We ran r2SCAN meta-GGA on tetragonal La2TiPt4Ge3 (P-4m2) and found that its mean La Bader volume is 21.1 Å³, its mean Ti Bader volume is 11.0 Å³, its mean Pt Bader volume is 23.7 Å³ and its mean Ge Bader volume is 15.9 Å³.